Simulation summary

compound & case & functional & remark & result \\
\hline
gas-phase reaction Ga(dmap)3 + H2O → Ga(OH)(dmap)2 + Hdmap & dmap: 1-dimethylamino-2-propoxo & PBE0-D3(BJ) & not checked against measurements; the barrier from the reactants' complex may be much higher & enthalpy of activation, ΔH‡, at T = 298 K for a single step, with separated reactants as the zero of enthalpy 10.7 kJ mol⁻¹; ΔS^‡ of the elementary step at 298 K and 1 bar, vs. separated reactants -179 J/(mol K) \\
gas-phase reaction CH3CH2I → C2H4 + HI & - & CCSD(T)//PBE0-D3(BJ) & the same calculation in ωB97M-V missed its lab check on main-group barriers & enthalpy barrier at 298 K for one step 228.6 kJ mol⁻¹ \\
metathesis reaction WOCl$_4$ + Al(C$_2$H$_5$)$_3$ → WO(C$_2$H$_5$)Cl$_3$ + Al(C$_2$H$_5$)$_2$Cl in the gas phase & - & PBE0-D3(BJ)//ωB97X-D3(BJ) & not checked against measurements & ΔH‡(298 K) relative to separated reactants on the singlet surface -22.9 kJ mol⁻¹ \\
gas-phase reaction Al(CH3CH(CH2)CH3)2(dmap) → AlH(CH3CH(CH2)CH3)(dmap) + CH3C(CH2)CH3 & dmap: 1-dimethylamino-2-propoxide & ωB97M(2)//PBE0-D3(BJ) & the same calculation in ωB97M-V missed its lab check on main-group barriers & enthalpy barrier at 298 K for one step 176.1 kJ mol⁻¹ \\
gas-phase reaction Pb(NEt2)2 → Pb(NHEt)(NEt2) + C2H4 & - & r2SCAN-D4//PBE0-D3(BJ) & not checked against measurements & one-step enthalpic barrier at 298 K 222.2 kJ mol⁻¹ \\
gas-phase reaction Si(CH3)3(N(CH3)2) + cyclo[OSiH2OSiH2OSiH2] → Si(CH3)3(OSiH2OSiH2OSiH2N(CH3)2) & second reactant: a molecular model of a siloxane ring of three Si; surface modeled: silica & ωB97M-V//ωB97X-D3(BJ) & not checked against measurements & ΔH‡(298 K) relative to separated reactants on the singlet surface 89.3 kJ mol⁻¹ \\
the gas-phase abstraction WF5 + H → WF4 + HF & - & PBE0-D3(BJ)//ωB97X-D3(BJ) & the same calculation in ωB97M-V missed its lab check on activation energies; spin-contaminated; strong spin-orbit coupling is left out & ΔH‡(298 K) relative to separated reactants on the singlet surface 51.3 kJ mol⁻¹ \\
gas-phase reaction Al(Me-amd)(CH3)2 → AlH(CH3)2 + CH3NC(CH3)NCH2 & Me-amd: N,N'-dimethylacetamidinate & rev-vdW-DF2//ωB97M-V & the same calculation in ωB97M-V missed its lab check on main-group barriers; the saddle lies below the separated products; a bond opens before this saddle, over an unknown barrier & enthalpy barrier at 298 K for one step 178.2 kJ mol⁻¹ \\
the gas-phase protolysis BCl3 + NH3 → BCl2NH2 + HCl & - & r2SCAN-D4//ωB97X-D3(BJ) & the same calculation in ωB97M-V missed its lab check on activation energies & ΔH‡(298 K) relative to separated reactants on the singlet surface 3.5 kJ mol⁻¹ \\
gas-phase reaction CH2CHOH → C2H2 + H2O & - & ωB97M(2)//PBE0-D3(BJ) & the same calculation in ωB97M-V missed its lab check on main-group barriers & enthalpy barrier at 298 K for one step 328.3 kJ mol⁻¹ \\
gas-phase reaction MoO2Br2 + SiF(OSiH3)3 → MoO(OSi(OSiH3)3)Br2F & second reactant: a molecular model of a fluoride; surface modeled: silica & PBE0-D3(BJ)//ωB97X-D3(BJ) & not checked against measurements; part of the path wasn't followed, so the barrier may be higher & ΔH‡(298 K) relative to separated reactants on the singlet surface 79.8 kJ mol⁻¹ \\
gas-phase reaction SiH3N(CH3)2 → SiHN(CH3)2 + H2 & - & ωB97M(2)//PBE0-D3(BJ) & the same calculation in ωB97M-V missed its lab check on main-group barriers & enthalpy barrier at 298 K for one step 262.9 kJ mol⁻¹ \\
the gas-phase reaction La(tBu)3 → LaH(tBu)2 + Me2C=CH2 & - & ωB97M-V//PBE0-D3(BJ) & not checked against measurements; the saddle lies below the separated products & one-step enthalpic barrier at 298 K 48.5 kJ mol⁻¹; single-step barrier height in Gibbs free energy at 298 K and 1 bar 52 kJ mol⁻¹; single-step barrier height in Gibbs free energy at 500 K and 1 bar 53 kJ mol⁻¹; single-step barrier height in Gibbs free energy at 700 K and 1 bar 55 kJ mol⁻¹ \\
the gas-phase protolysis SiH(CH3)3 + HCl → SiHCl(CH3)2 + CH4 & - & CCSD(T)//ωB97X-D3(BJ) & the same calculation in ωB97M-V missed its lab check on activation energies & ΔH‡(298 K) relative to separated reactants on the singlet surface 157.7 kJ mol⁻¹ \\
gas-phase reaction Zr(NMe2)3(OMe) → ZrH(NMe2)3 + HCHO & - & ωB97M(2)//PBE0-D3(BJ) & not checked against measurements; the saddle lies below the separated products & one-step enthalpic barrier at 298 K 237.5 kJ mol⁻¹ \\
gas-phase reaction Zr(NEtMe)4 + HF → ZrF(NEtMe)3 + HNEtMe & - & PBE0-D3(BJ) & not checked against measurements; the reactants first form a complex; the barrier from the reactants' complex may be much higher & enthalpy of activation, ΔH‡, at T = 298 K for a single step, with separated reactants as the zero of enthalpy -51.4 kJ mol⁻¹; ΔS^‡ of the elementary step at 298 K and 1 bar, vs. separated reactants -161 J/(mol K) \\
homogeneous gas reaction in which Co(CH$_2$CHCH$_2$)(CO)$_2$ oxidatively adds NH$_3$ to afford CoH(CH$_2$CHCH$_2$)(NH$_2$)(CO)$_2$ & - & PW6B95-D3(BJ)//ωB97X-D3(BJ) & the same calculation in ωB97M-V missed its lab check on activation energies & ΔH‡(298 K) relative to separated reactants on the singlet surface 155.8 kJ mol⁻¹ \\
gas-phase reaction Zr(iBu)Cl3 → ZrHCl3 + Me2C=CH2 & - & r2SCAN-D4//PBE0-D3(BJ) & not checked against measurements; the saddle lies below the separated products & one-step enthalpic barrier at 298 K 93.7 kJ mol⁻¹ \\
gas-phase reaction Sn(iPr)(NMe2)3 + H2O → Sn(iPr)(NMe2)2(OH) + HNMe2 & - & CCSD(T)//PBE0-D3(BJ) & not checked against measurements; the reactants first form a complex; the barrier from the reactants' complex may be much higher & enthalpy of activation, ΔH‡, at T = 298 K for a single step, with separated reactants as the zero of enthalpy 2.7 kJ mol⁻¹ \\
InCl$_3$ + SiH$_2$Cl$_2$ → In(SiHCl$_2$)Cl$_2$ + HCl (silylation, gas phase) & - & ωB97M-V//ωB97X-D3(BJ) & not checked against measurements & ΔH‡(298 K) relative to separated reactants on the singlet surface 159.5 kJ mol⁻¹ \\
gas-phase reaction SiH2F2 → SiF2 + H2 & - & optB88-vdW//PBE0-D3(BJ) & the same calculation in ωB97M-V missed its lab check on main-group barriers & enthalpy barrier at 298 K for one step 322.9 kJ mol⁻¹ \\
gas-phase reaction Nb(NMe2)5 + H2 → NbH(NMe2)4 + HNMe2 & - & r2SCAN-D4//PBE0-D3(BJ) & not checked against measurements & enthalpy of activation, ΔH‡, at T = 298 K for a single step, with separated reactants as the zero of enthalpy 86.5 kJ mol⁻¹ \\
metathesis reaction CuCl + SiH$_2$Cl$_2$ → CuH + SiHCl$_3$ in the gas phase & - & PBE0-D3(BJ)//ωB97X-D3(BJ) & not checked against measurements; the saddle lies below the separated products & ΔH‡(298 K) relative to separated reactants on the singlet surface 13.2 kJ mol⁻¹ \\
gas-phase reaction PbEt4 → PbHEt3 + C2H4 & - & ωB97M-V & not checked against measurements & one-step enthalpic barrier at 298 K 290.1 kJ mol⁻¹; single-step barrier height in Gibbs free energy at 298 K and 1 bar 299 kJ mol⁻¹; single-step barrier height in Gibbs free energy at 500 K and 1 bar 302 kJ mol⁻¹; single-step barrier height in Gibbs free energy at 700 K and 1 bar 304 kJ mol⁻¹; single-step entropy of activation, ΔS‡, at 298 K and 1 bar -30 J/(mol K) \\